Simulation summary

[r2SCAN] CdAg3 (C2/m): minimum Ag–neighbor distance d_min = 2.908 Å
[r2SCAN] Ag7Cu (C2/m): minimum Ag–neighbor distance d_min = 2.713 Å